Formula & Case & Method & Remark & log10(s$_{r}$) at 300 °C, with s$_{r}$ the reactive sticking coefficient without blocking by the layer \\
\hline
HCOOH(ads) → HCOO(ads) + H(ads) on MeCp-covered Ru(0001) (1.9 MeCp/nm²) & supercell area of 1.59 nm² & harmonic transition-state theory on RPBE//rev-vdW-DF2 & any barrier to entering the layer is left out & -3.9 \\